Within r2SCAN+rVV10, the reaction Si-H* + Al(acac)3 → Si-Al(acac)2* + Hacac (ligand exchange on a hydrogen-ended surface) on Si(100)-(2×1), with one H on each dimer atom (1.18 nm² cell) (remark: not checked against measurements; includes a rearrangement after desorption) is found to have an energy required to desorb the gaseous product of -0.19 eV.

The reaction O-SiH2(NEt2)* + OH → O-SiH(NEt2)(OH)* + H (ligand's substitution by a radical; following O-H* + SiH2(NEt2)2 → O-SiH2(NEt2)* + HNEt2; the grafted Si is bonded to one O of the surface) on low-cristobalite SiO2(101) with 4.9 single silanol groups per square nanometre (1.63 nm² surface cell) was studied in ωB97M-V//r2SCAN+rVV10 with a CCSD(T) cluster correction (remark: not checked against measurements; includes a rearrangement after desorption), where its ΔE_des of the gaseous product equals -0.40 eV.

The etch step (*N)2(*NH)SiF + HF(g) + HF(g) → (*N)(*NH)SiF2 + *NH + HF(g) (HF breaking the Si-N back bond (to *N), with a second HF as the proton's relay) on β-Si3N4(0001) passivated by 6.0 NH2 and 6.0 NH per nm² (1.50 nm² surface cell) was studied in rev-vdW-DF2//r2SCAN+rVV10 (remark: not checked against measurements; a better way to the gas may need less), where its energy change on desorption of the gaseous product equals 0.30 eV.

Within rev-vdW-DF2//r2SCAN+rVV10, the etch step (*N)(*O)2SiF + HF(g) + H2O(g) → (*N)(*O)SiF2 + *OH + H2O(g) (HF breaking the Si-O back bond, with H2O as the proton's relay) on non-crystalline Si2N2O with functional groups at areal densities of 1.7 nm⁻² (NH2), 3.4 nm⁻² (OH) and 3.4 nm⁻² (NH) (initial d(Si–F) = 1.59 Å, d(Si–O) = 1.62 and 1.62 Å, d(Si–N) = 1.70 Å at the reacting Si, cleaved bond 1.62 Å, cell area 1.18 nm²) (remark: not checked against measurements; a better way to the gas may need less; its edge-sharing tetrahedra may be unusually reactive; one patch of a glass that a learned potential made; one site of one small amorphous model; the surface is metastable, as it has a lower form) is found to have an E_des of the gaseous product of 0.57 eV.

Within RPBE//r2SCAN+rVV10, the etch step (*C)3Si• + ClF3(g) → (*C)3SiF + ClF2(g) (the dangling bond taking F from ClF3) on H-terminated 4H-SiC(0001) (one H per surface Si atom) (0.98 nm² surface cell) (remark: not checked against measurements; a state is metallic, and so sensitive to the k-mesh; a structure isn't fully relaxed; on the hexagonally stacked one of this polytype's two terraces) is found to have an E_des of the gaseous product of 0.13 eV.

The etch step (*Ge)(*GeH)2GeH + Br(g) → (*Ge)(*GeH)2Ge• + HBr(g) (Br• taking H) on Ge(110) surface with each topmost Ge atom bonded to one H atom (1.36 nm² surface cell) was studied in r2SCAN+rVV10 (remark: not checked against measurements; other bonds change too), where its E_des of the gaseous product equals 0.29 eV.

The ligand transfer F* + SiCl4 → Cl* + SiFCl3, which hands Cl to the added Ga atom (originally bonded to 6 F) on (01-12) surface of GaF3 with one extra GaF3 unit (2.01 nm² surface cell) was studied in r2SCAN+rVV10 (remark: not checked against measurements; includes a rearrangement after desorption; the product has a lower form), where its energy change on desorption of the gaseous product equals -0.25 eV.

The ligand transfer Cl* + Si(CH3)3(NMe2) → NMe2* + SiCl(CH3)3, which hands NMe2 to a top Mg atom (originally bonded to 5 Cl) on MgCl2 (10-14) surface (1.56 nm² surface cell) was studied in rev-vdW-DF2//r2SCAN+rVV10 (remark: not checked against measurements; includes a rearrangement after desorption), where its energy change on desorption of the gaseous product equals -0.69 eV.

Within RPBE//r2SCAN+rVV10, the etch step *OH + *OH → *O + H2O(g) (H2O forming from OH and a neighbouring OH; once the site has reacted with 2 HBr) on unpassivated IrO2(110) surface (1.20 nm² surface cell) (remark: not checked against measurements; a better way to the gas may need less; a structure isn't fully relaxed; its electronic state is in doubt) is found to have an energy change on desorption of the gaseous product of 1.17 eV.